{"formula": "F-43m AlAs(110) on F-43m BeTe(110)", "xc": "r2SCAN+rVV10", "remark": "this method missed its lab check", "band offset CBM(film) − CBM(substrate) [eV]": -0.67}
{"formula": "Ni (110) deposited on Si₂CN₄ (100)", "xc": "r2SCAN+rVV10", "remark": "this method failed a lab check: work of separation", "separation work [J/m²]": 1.92}
{"formula": "InP (001)/Ag₃Sb interface", "xc": "r²SCAN", "interfacial energy [J/m²]": 0.59}
{"formula": "β-Ga₂O₃ (001)/HfGe₂ interface", "xc": "r2SCAN with HSE06 band edges", "remark": "this method failed its lab check", "n-SBH [eV]": 0.04, "p-SBH [eV]": 4.15}
{"formula": "Si0.59375Ge0.375Sn0.03125/Si0.5Ge0.5 on Si0.5Ge0.5(001)", "xc": "HSE06 + spin-orbit coupling", "band offset CBM(second layer) − CBM(first layer) [eV]": 0.055, "band offset VBM(first layer) − VBM(second layer) [eV]": -0.011, "calculated bandgap of the first layer [eV]": 0.924, "calculated bandgap of the second layer [eV]": 0.968}
{"formula": "Ti (0001)/ZrO₂ (210) (polar orthorhombic hafnia type) interface", "xc": "r2SCAN+rVV10", "remark": "this method failed its lab check", "ideal work of separation (W_sep) [J/m²]": 2.61, "work of adhesion (limited to the metal's work of cohesion) [J/m²]": 2.61, "contact angle [°]": 85}
{"formula": "Bi₂Te₃ (0001) deposited on ThO₂ (111)", "xc": "r2SCAN+rVV10", "separation work [J/m²]": 0.32, "minimum atom–atom distance between film and substrate [Å]": 3.15, "interface dipole [eV]": 0.11}
{"formula": "P4/mmm SrNb4O6(001) on P4/mbm Nb3B2(100)", "xc": "r2SCAN+rVV10", "separation work [J/m²]": 2.63, "minimum atom–atom distance between film and substrate [Å]": 2.02, "contact potential difference (CPD) [eV]": -0.61}